When unstrained CdSe (wurtzite, P63mc) is measured, the electron mass is 0.13 m_e (300 K). We ran PBEsol on cadmoselite (cadmium selenide) (uniaxial strain ∥ [1-100]: +2.4%) and found that its electron effective mass is 0.05 m_e.
When AsNO in Cc is calculated with PBEsol, the electron effective mass is 0.52 m_e.